Calculated properties

| crystal | symmetry | system | theory | kinetic energy distribution (KED) fraction for the Be atom in the defect | fractional contribution to the kinetic energy of the mode from one nitrogen atom located 1.75 Å from the defect beryllium | fractional contribution to the mode's kinetic energy from the larger contributor of 2 nitrogen atoms 1.65 Å from the defect's beryllium | kinetic energy distribution (KED) fraction for the more weakly contributing of 2 N atoms located 1.65 Å from the defect Be | kinetic energy fraction of the mode localized on the larger contributor of the 2 Ga neighbors at 2.27 Å from the defect Be | fraction of the mode's kinetic energy on a Ga atom 2.27 Å from the defect's Be atom (smaller fraction of 2 such atoms) |
|---|---|---|---|---|---|---|---|---|---|
| wurtzite gallium mononitride | P6_3mc | Zn atom occupying a Ga lattice site complexed with interstitial Be, charge +1, Cs symmetry, local vibrational mode: the 5th highest of 7, in a phonon gap | DFT (r2SCAN) | 0.47 | 0.19 | 0.07 | 0.07 | 0.03 | 0.03 |